We ran hybrid DFT (HSE06) on W incorporated on the Co sublattice (W_Co) in Al1 Co2 Si2 in P-3m1, #164 (site fraction 1/12) and found that its density of states within about 0.4 eV of the Fermi energy is 0.264 states/eV per atom. When Bi substituting for Ge (site 2 of 3) in CaGeO3 wollastonite in P-1 (1 in 6) is calculated with DFT (r2SCAN), the substitution energy is 3.99 eV. When the (100) surface plane of Cd2 P4 Si1 Sn1 in I-4, #82 (11.5 Å thick layer) is calculated with DFT (PBEsol), the electron affinity is 4.18 eV. When the (100) surface of TaW4 in I4/m (17.8 Å film) is calculated with DFT (r2SCAN), the specific surface energy is 3.87 J/m². When the (11-20) surface plane of Pt2 Si1 Sr1 in P6₂22, #180 (10.3 Å thick layer) is calculated with hybrid DFT (HSE06), the calculated band-gap energy is 0.00 eV. When the (110) surface of HoSb in Fm-3m (4.3 Å film) is calculated with DFT (PBEsol), the ionization potential (IP) is 4.24 eV. We ran TASK on a (100) film of Au1 Cu1 Rb2 Te2 (approximately 8 Å thick, indexed in the ordered unit cell, with Tl on the outermost Rb sites) and found that its absorbed-to-incident intensity ratio I_abs/I0 at 589 nm (free-standing film) is 3.912 % and its absorbed-to-incident intensity ratio I_abs/I0 at 193 nm (free-standing film) is 8.026 %. We ran DFT (r2SCAN) on Zn substituting for Pt in L12 Pt3Sn in Pm-3m (1 in 24) and found that its density of states within about 0.4 eV of the Fermi energy is 0.297 states/eV per atom.